Simulation summary

[r2SCAN] CsCo2Sb2 (space group I4/mmm, tetragonal): mass density = 5.97 g/cm³, E_compound − E_competing phases = 168 meV atom⁻¹, atomisation energy per atom = 3.16 eV/atom, Fermi-level density of states = 0.34 per eV per atom
[r²SCAN+rVV10] RbIBr2 (space group I4/mcm, tetragonal): mass density = 3.93 g/cm³, E_compound − E_competing phases = 79 meV atom⁻¹, atomisation energy per atom = 2.32 eV/atom [experiment: RbIBr2 (phase not stated): density 3.84 g/cm³]
[PBEsol] LaPd5 (space group P6/mmm, hexagonal): mass density = 10.35 g/cm³, Fermi-level density of states = 0.98 per eV per atom
[r2SCAN] CoCuBe2 (space group P4/mmm, tetragonal): mass density = 6.49 g/cm³, E_compound − E_competing phases = -15 meV atom⁻¹, atomisation energy per atom = 4.26 eV/atom, Fermi-level density of states = 0.19 per eV per atom
[r²SCAN+rVV10] Na3ScF6 (space group Fm-3m, cubic): mass density = 2.70 g/cm³, E_compound − E_competing phases = 124 meV atom⁻¹, atomisation energy per atom = 4.72 eV/atom [experiment: Na3ScF6 (β, P21/c): density 2.87 g/cm³ (X-ray density, X-ray diffraction)]
[PBEsol] ThIrP (space group P3m1, trigonal): mass density = 13.00 g/cm³, Fermi-level density of states = 0.46 per eV per atom
[r²SCAN+rVV10] PdTe (space group R-3m, rhombohedral): mass density = 8.58 g/cm³, E_compound − E_competing phases = 72 meV atom⁻¹, atomisation energy per atom = 3.78 eV/atom, Fermi-level density of states = 0.49 per eV per atom [experiment: PdTe (P63/mmc): cohesive energy 626 kJ/mol, or 3.24 eV per atom (heats of formation); PdTe (kotulskite, nickeline type, P63/mmc): density 9.18 g/cm³]
[r2SCAN] delta-WC: mass density = 15.61 g/cm³, E_compound − E_competing phases = -172 meV atom⁻¹, atomisation energy per atom = 7.97 eV/atom, Fermi-level density of states = 0.14 per eV per atom [experiment: density 15.55 g/cm³ (hexagonal, theoretical density), cohesive energy 8.31 eV per atom (hexagonal, atomization energy from thermochemical data at 298 K)]
[r2SCAN] LaPdIn4 (space group Cmcm, orthorhombic): mass density = 8.08 g/cm³, E_compound − E_competing phases = -14 meV atom⁻¹, atomisation energy per atom = 3.57 eV/atom, Fermi-level density of states = 0.32 per eV per atom
[r2SCAN] TaIr (space group P4/mmm, tetragonal): mass density = 19.59 g/cm³, E_compound − E_competing phases = 0 meV atom⁻¹, atomisation energy per atom = 8.15 eV/atom, Fermi-level density of states = 0.68 per eV per atom
[r2SCAN] RaBaPb2 (space group Amm2, orthorhombic): mass density = 7.42 g/cm³, E_compound − E_competing phases = 4 meV atom⁻¹, atomisation energy per atom = 3.01 eV/atom, Fermi-level density of states = 0.28 per eV per atom
[r²SCAN+rVV10] Li3Be2I7 (space group C2/m, monoclinic): mass density = 4.10 g/cm³, atomisation energy per atom = 2.86 eV/atom
[r²SCAN+rVV10] CuHg2SbF6 (space group P-31m, trigonal): mass density = 7.97 g/cm³, E_compound − E_competing phases = 78 meV atom⁻¹, atomisation energy per atom = 3.14 eV/atom, Fermi-level density of states = 0.08 per eV per atom
[r2SCAN] NaAgSe (space group P4/nmm, tetragonal): mass density = 5.36 g/cm³, E_compound − E_competing phases = -20 meV atom⁻¹, atomisation energy per atom = 2.90 eV/atom
[vdW-DF3-opt2] PbGe2S3 (space group Ama2, orthorhombic): mass density = 5.50 g/cm³, E_compound − E_competing phases = 29 meV atom⁻¹
[r2SCAN] SrPb2Bi2 (space group P-3m1, trigonal): mass density = 7.94 g/cm³, E_compound − E_competing phases = 22 meV atom⁻¹, atomisation energy per atom = 2.83 eV/atom, Fermi-level density of states = 0.02 per eV per atom
[r2SCAN] LaThBe4C4 (space group P4/mmm, tetragonal): mass density = 7.09 g/cm³, E_compound − E_competing phases = 114 meV atom⁻¹, atomisation energy per atom = 5.75 eV/atom, Fermi-level density of states = 0.30 per eV per atom
[rev-vdW-DF2] Cs2PdBr6 (space group P-3m1, trigonal): mass density = 4.73 g/cm³, E_compound − E_competing phases = 48 meV atom⁻¹
[r2SCAN] PdAg2H2 (space group P-3m1, trigonal): mass density = 9.62 g/cm³, atomisation energy per atom = 2.89 eV/atom, Fermi-level density of states = 0.156 per eV per atom
[rev-vdW-DF2] Na3AgS2 (space group Ibam, orthorhombic): mass density = 2.88 g/cm³, E_compound − E_competing phases = -7 meV atom⁻¹
[r²SCAN+rVV10] ZrSnO4 (space group P2/c, monoclinic): mass density = 6.26 g/cm³, E_compound − E_competing phases = 43 meV atom⁻¹, atomisation energy per atom = 6.31 eV/atom
[r²SCAN+rVV10] Rb3PdC2F (space group P4/mmm, tetragonal): mass density = 3.74 g/cm³, E_compound − E_competing phases = 67 meV atom⁻¹, atomisation energy per atom = 4.10 eV/atom
[r²SCAN+rVV10] MgBe2Cl6 (space group C2, monoclinic): mass density = 2.24 g/cm³, E_compound − E_competing phases = 41 meV atom⁻¹, atomisation energy per atom = 3.78 eV/atom
[PBEsol] LaIrCd2 (space group Cmcm, orthorhombic): mass density = 10.46 g/cm³, Fermi-level density of states = 0.61 per eV per atom